DFT results

Formula & Space group & Case & Functional & Result \\
\hline
AgIn2AsTe2 & I-4m2 & - & HSE12s & calculated Eg (direct) 0.576 eV; direction-averaged hole mass mh (harmonic mean) 0.144 m₀ \\
VN2S6 & R3 & +1.5% isotropic strain within the (0001) plane & HSE06+D3(BJ) & calculated energy band gap 0.00 eV \\
Ba8Cu3Au & C2/m & - & r²SCAN & calculated energy band gap 0.00 eV \\
NbWS4 & P2/m & - & LDA (VWN) & calculated energy band gap 0.00 eV \\